First-principles data

## Na2AuIn (F-43m, cubic)
r2SCAN, for the best-conducting or the mean polarisation results
energy of the lowest plasmon for the best-conducting or the mean polarisation: 2.42 eV

## Ca3In (Pm-3m, cubic)
r2SCAN, for the best-conducting or the mean polarisation results
energy of the lowest plasmon for the best-conducting or the mean polarisation: 10.07 eV

## Na3SrNiGe (P-3m1)
r2SCAN, for the best-conducting or the mean polarisation results
energy of the lowest plasmon for the best-conducting or the mean polarisation: 5.00 eV

## SrPbSb2 (P4/mmm, tetragonal), wavelength: 532, thickness: 10
PBEsol, for the best-conducting or the mean polarisation results
energy of the lowest plasmon for the best-conducting or the mean polarisation: 13.20 eV